Computed values

Compound	Symmetry	Method	Result
ScHfAs2	I41/amd	DFT (r2SCAN)	average Bader volume per Sc atom 10.9 Å^3; average Bader volume per Hf atom 14.2 Å^3; average Bader volume per As atom 27.3 Å^3
Cs2KPdF6	I4/mmm	DFT (r2SCAN)	average Bader volume per Cs atom 34.4 Å^3; average Bader volume per K atom 17.7 Å^3; average Bader volume per Pd atom 12.1 Å^3; average Bader volume per F atom 15.4 Å^3
trigonal PdAu₂Zn₇	No. 156	DFT (r2SCAN)	average Bader volume per Pd atom 19.6 Å^3; average Bader volume per Au atom 23.3 Å^3; average Bader volume per Zn atom 13.5 Å^3
orthorhombic V₅Al₈	No. 42	DFT (r2SCAN)	average Bader volume per V atom 14.0 Å^3; average Bader volume per Al atom 15.8 Å^3